When theta-TaN (-1.5% biaxial strain parallel to (0001)) is calculated with GGA-PBEsol, the electronic density of states near the Fermi level (within about 0.2 eV) is 0.033 states/eV per atom, the elastic strain energy is 13.05 meV/atom and the half-trace of the in-plane stress tensor (compression negative) is -13.21 GPa.